crystal; symmetry; method; remark; energy relative to the composition-weighted average of Ge2Si5C and Ge2Sn5C in their Amm2 forms [meV/atom]
Ge2Sn3Si2C; #38; DFT-PBEsol; doubtful: the cell and its end members may not have kept one structure; 137.3